[HSE] hafnium substituted for molybdenum in a stack of amorphous Al2O3 sandwiched between Mo(110) electrodes with 6.2 extra oxygen atoms per square nanometer, outermost electrode layer at interface 1, site coordinated by 6 Mo + 3 O, 8.9×10¹³ cm⁻² (remark: one site in one model): Bader charge on Hf = 1.89 e
[r2SCAN+rVV10] HfF4(100) with one added HfF4 unit, added Hf atom (originally bonded to 6 F) carrying 2 HCOO (the surface has 2 F fewer), periodic surface cell, 1.52 nm² in area: Hf Bader charge = 2.90 e, total net charge on the ligands (Bader) = -1.29 e, outward relaxation of the Hf atom = -0.05 angstrom, shortest bond length between the Hf atom and the surface = 2.06 angstrom, number of remaining Hf–surface bonds = 4